Simulation summary

| formula | symmetry | system | method | remark | result |
|---|---|---|---|---|---|
| Pt2AuCu | P63/mmc, hexagonal | (11-20) face, film thickness 4.1 Å | r2SCAN | - | surface energy 1.85 J m⁻² |
| BaLaPd2Sb2 | P-3m1 | P substituting for Sb, 1 in 8 | HSE06 | - | substitution energy -0.04 eV |
| Mg2C3 | C2/m | (100) surface, 9.3 Å film | HSE06 | - | CBM depth below vacuum 2.86 eV |
| SnGe4C | Cm, monoclinic | - | r2SCAN | - | DOS within ~0.4 eV of EF 0.104 states/eV per atom |
| Pt3Au2Cu4 | C2/m, monoclinic | - | EAM (force field) | without LO-TO splitting | highest phonon wavenumber at q = 0 (without LO–TO splitting) 213 cm-1 |
| UO2F2 | - | substitutional sulfur impurity at the fluorine site in a sheet, substituted fraction x = 1/14 | BEEF-vdW | doubtful: the result may have an error that comes from the set-up or the analysis | ionization potential (IP) 8.98 eV |
| AgCuNiSn | Ama2, orthorhombic | substitutional gold impurity at the copper site, substituted fraction x = 1/8 | MACE-MPA-0 (machine-learned potential) | - | substitution energy 0.06 eV |
| Nb4CuSi | P4/mcc, tetragonal | substitutional gold impurity at the copper site, substituted fraction x = 1/4 | HSE06 | - | DOS within ~0.4 eV of EF 0.672 states/eV per atom |